DFT results

MgPdGa (P63/mmc) by r2SCAN, from the optical spectrum -> intraband plasma frequency 7.29 eV
MgIn2Te3 (Immm) by r2SCAN+rVV10, from the optical spectrum -> intraband plasma frequency 4.62 eV
CaScCo4Si4 (P4/mmm) by r2SCAN, from the optical spectrum -> intraband plasma frequency 3.85 eV
full-Heusler ScAu2Al by r2SCAN, from the optical spectrum -> intraband plasma frequency 6.25 eV